First-principles data

Q: What does harmonic transition-state theory on RPBE//rev-vdW-DF2 give for the conversion of adsorbed CH₃C(CH₂)CHC(CH₃)CH₂O and adsorbed oxygen into adsorbed CH₃C(CH)CHC(CH₃)CH₂O and adsorbed OH on Ru(0001)?
A: The log10 of the forward rate constant in s⁻¹ (200 °C, per site at unit coverages) is -0.1, the log10 of the forward rate constant in s⁻¹ (300 °C, per site at unit coverages) is 2.3, the log10 of the forward rate constant in s⁻¹ (400 °C, per site at unit coverages) is 4.0 and the log10 of the backward rate constant in s⁻¹ (300 °C, per site at unit coverages) is 2.8.

Task: estimate the harmonic transition-state theory on optB88-vdW//rev-vdW-DF2 result for *CH₂OH → *HCHO + *H over Mo(110) (remark: the same calculation in rev-vdW-DF2 missed its lab check on barriers).
Answer: log10 of the forward rate constant in s⁻¹ (200 °C) 7.1, log10 of the forward rate constant in s⁻¹ (300 °C) 8.2, log10 of the forward rate constant in s⁻¹ (400 °C) 8.9 and log10 of the backward rate constant in s⁻¹ (300 °C, per site at unit coverages) -3.2

Task: estimate the harmonic transition-state theory on rev-vdW-DF2 result for the reaction Ti(N(CH3)2)(Cp)* → Ti(N(CH3)2)* + (Cp)* on Si-terminated C49-TiSi2(021) (axes a < c < b) (remark: this method missed its lab check on barriers).
Answer: log10 of the forward rate constant in s⁻¹ (200 °C) -0.4, log10 of the forward rate constant in s⁻¹ (300 °C) 2.2, log10 of the forward rate constant in s⁻¹ (400 °C) 4.1 and log10 of the backward rate constant in s⁻¹ (300 °C, per site at unit coverages) 7.4

Task: estimate the harmonic transition-state theory on rev-vdW-DF2 result for CH₃CH₂OH(ads) → CH₂CH₂OH(ads) + H(ads) on Ir(111) at a F precoverage of 11.6 nm⁻² (1.03 nm² cell) (remark: this method missed its lab check on clean surfaces' barriers).
Answer: log10 of the forward rate constant in s⁻¹ (200 °C) 8.1, log10 of the forward rate constant in s⁻¹ (300 °C) 8.9, log10 of the forward rate constant in s⁻¹ (400 °C) 9.4 and log10 of the backward rate constant in s⁻¹ (300 °C, per site at unit coverages) 7.6